DFT results

[ωB97X-D3(BJ)] gaseous NbCl5(py)⁻, doublet, anion of: pentachloro(pyridine)niobium: widest Cl–Nb–N angle = 180 degrees
[harmonic transition-state theory on rev-vdW-DF2] the reaction O2* → 2 O* on Ru(10-15) precovered with 2.2 tmm per nm², 1.35 nm² cell, tmm: trimethylenemethane (remark: this method missed its lab check on clean surfaces' barriers; counts from the reactant's rearranged layer; the search may have missed a lower arrangement of the layer; any barrier to entering the layer is left out; no saddle was found on the path): log10 of the reactive uptake coefficient at 300 °C, excluding site blocking by the layer = 0.0
[RPBE on r²SCAN geometries] reconstructed β-Si₃N₄(0001) surface, free of adsorbates, one impact of a neutral 25 eV Ar atom, θin = 0°, aimed 0.1 Å from the topmost atom, here N, along a line 0.10 Å from N in the top level and 1.47 Å from Si 0.6 Å below the top level, surface at 0 K, at peak projectile force (remark: not checked against measurements; one trajectory, not a mean): potential energy U, with U = 0 for the slab at rest and the projectile infinitely far away = 10.05 eV
[r²SCAN+rVV10] α-cristobalite SiO₂(101) at a hydroxyl coverage of 4.9 nm⁻² (one OH per silanol Si), reaction O-Si(OEt)3* + NH2 → O-Si(OEt)2(OCHMe)* + NH3 (hydrogen abstraction by a radical; following O-H* + Si(OEt)4 → O-Si(OEt)3* + EtOH; the grafted Si is bonded to one O of the surface), simulation cell of area 1.63 nm²: saddle-point distance R(N···H) of the bond formed in the reaction = 1.39 Å, TS bond length of the scissile C-H bond = 1.24 Å, imaginary wavenumber of the transition state (lower limit) = 1006 cm^-1
[DFT-PBEsol] sphalerite-type AlN with Sb occupying 8.33% of the cation sublattice, stress-free, Al₄₄Sb₄N₄₈ SQS supercell, one configuration (remark: not checked against measurements): unit-cell edge length a = 4.437 Å
[r²SCAN ΔSCF on HSE06 geometries] all-amorphous HfO₂-on-InGaZn₄O₇ stack, Ga atom (bonded to 3 O at 1.84 to 1.97 Å; 1.5 Å from the defect's centre; 3.8 Å into the amorphous InGaZn4O7 from the interface) at an O vacancy (charge 0; 2.7 Å into the amorphous InGaZn4O7 from the interface) in a stack (remark: atoms' shifts narrowly missed their lab check; one small model of the interface): ΔEB(Ga 2p) relative to the same atom in the defect-free system = -0.34 eV
[r²SCAN with semicore states] a-InZnO (In:Zn = 1:3), O atom (bonded to 3 In at 2.03 to 2.10 Å), quenched, defect-free, sample ID 7 (remark: such values missed their lab check; a learned potential made the glass): electric quadrupole coupling constant C_Q of the O-17 nucleus = 3.86 MHz
[HISS] monoclinic O₂Zr (P2₁/c), Tc_Zr center, spin magnetic moments of 3 and 2 μB in charge states 0 and -1, respectively: generalized coordinate change ΔQ, charge states 0/-1 = 1.28 amu^½ Å, largest atomic displacement between the 0 and -1 charge states = 0.13 Å